| crystal | symmetry | system | functional | computed band gap [eV] | experiment |
|---|---|---|---|---|---|
| orthorhombic AuInO6Zr2 | Pmm2 | - | GGA-PBEsol | 0.8 | - |
| RbZnF3 | Pm-3m | on the lattice of RbCdF3 | GGA-PBEsol | 3.1 | - |
| tetragonal GeO2Sn | P4/nmm | +1.5% biaxial strain parallel to (001), zero out-of-plane strain | LDA (VWN) | 1.1 | - |
| trigonal Al3As5Ga3P | P3m1 | - | HSE06@PBE | 1.3 | - |
| tetragonal BaI2O2Zr | P4mm | in the SrZrO2I2 lattice | HSE06@PBE | 2.1 | - |
| CsCl-type FeSi | - | - | r²SCAN | 0.0 | FeSi (B20 (ε), P213): band gap 0.05 eV |
| orthorhombic GeSi | Pmma | - | HSE06@PBE | 0.9 | Si0.5Ge0.5 (alloy, amorphous): optical gap 1.45 eV (film, hydrogenated a-Si,Ge:H, about 50 at.% Ge, glow discharge, Tauc plot) |
| GaPSe4 | I-4 | - | GW (G0W0@PBE) | 2.6 | - |